crystal; space group; method; result
triclinic NiSn₂; P1̄; DFT-r2SCAN; "λ at the reflectance dip 490 nm; reflectivity at the dip wavelength 57 %"
BaSrCa2Ag4; R-3m; DFT-r2SCAN; "reflectivity for light of wavelength 450 nm 51 %; reflectivity for light of wavelength 550 nm 45 %; reflectivity for light of wavelength 633 nm 37 %; reflectivity for light of wavelength 650 nm 37 %"